crystal; symmetry; method; remark; result; observed
Ge4S5Te3; P3m1; r2SCAN+D3(BJ); -; "theoretical density 5.143 g/cc; average distance from each atom to its closest neighbor 2.561 Å; cell parameter a 3.498 Å; cell parameter along the c axis 25.41 Å; average nearest-neighbor distance at the 6-coordinate Ge site 2.585 Å"; -
Ti₃Ir₂Cu; P3̄m1; r2SCAN; -; "theoretical density 11.13 g/cc; average distance from each atom to its closest neighbor 2.646 Å; cell parameter a 4.358 Å; cell parameter along the c axis 5.365 Å; average nearest-neighbor distance at the 11-coordinate Ir site 2.784 Å"; -
CuMnO₂; R3̄m; r2SCAN; -; "theoretical density 5.454 g/cc; average distance from each atom to its closest neighbor 1.878 Å; cell parameter a 3.060 Å; cell parameter along the c axis 16.95 Å; average nearest-neighbor distance at the 6-coordinate Mn site 2.029 Å"; CuMnO2 (crednerite, C2/m): density = 5.3 g/cm³
PtFe4Ni3; C2; r2SCAN; -; "theoretical density 10.31 g/cc; average distance from each atom to its closest neighbor 2.467 Å; cell parameter a 5.101 Å; lattice constant b 10.19 Å; cell parameter along the c axis 4.460 Å; β angle of the conventional unit cell 124.3 deg"; -
Zr3TaV8; R3m; r2SCAN; -; "theoretical density 7.427 g/cc; average distance from each atom to its closest neighbor 2.675 Å; cell parameter a 5.074 Å; cell parameter along the c axis 25.94 Å; average nearest-neighbor distance at the 6-coordinate V site 2.574 Å"; -
Cd₄S₂SeTe; P4̄m2; r2SCAN; -; "theoretical density 5.234 g/cc; average distance from each atom to its closest neighbor 2.613 Å; cell parameter a 4.339 Å; cell parameter along the c axis 12.14 Å; average nearest-neighbor distance at the 4-coordinate Cd site 2.650 Å"; -
NaSbTe2; R3m; PBEsol; -; "theoretical density 5.285 g/cc; average distance from each atom to its closest neighbor 3.107 Å; cell parameter a 4.328 Å; cell parameter along the c axis 23.24 Å; average nearest-neighbor distance at the 6-coordinate Na site 3.270 Å"; "NaSbTe2 (cubic, Fm-3m): density = 5.24 g/cm³ (calculated from lattice parameters; quenched, metastable)"
AgFeSnSe₄; Imma; PBEsol; -; "theoretical density 6.457 g/cc; average distance from each atom to its closest neighbor 2.463 Å; cell parameter a 7.349 Å; lattice constant b 7.722 Å; cell parameter along the c axis 10.85 Å; average nearest-neighbor distance at the 6-coordinate Fe site 2.411 Å"; -
Mg₂CuScS₄; Pmm2; HSE06; -; "theoretical density 2.674 g/cc; average distance from each atom to its closest neighbor 2.385 Å"; -
MgPdO3; P63/mmc; HSE06; -; "theoretical density 3.823 g/cc; average distance from each atom to its closest neighbor 1.903 Å; cell parameter a 5.772 Å; cell parameter along the c axis 5.381 Å; average nearest-neighbor distance at the 3-coordinate Mg site 1.885 Å"; -
CaCr2In4; I4/mmm; r2SCAN; not the ground state; "theoretical density 6.369 g/cc; average distance from each atom to its closest neighbor 2.956 Å; cell parameter a 7.319 Å; cell parameter along the c axis 5.872 Å; average nearest-neighbor distance at the 10-coordinate Cr site 3.003 Å"; -
Hf3ZrS8; Pmmm; r2SCAN; -; "theoretical density 6.124 g/cc; average distance from each atom to its closest neighbor 2.654 Å; cell parameter a 4.541 Å; lattice constant b 6.226 Å; cell parameter along the c axis 8.471 Å; average nearest-neighbor distance at the 4-coordinate S site 2.692 Å"; -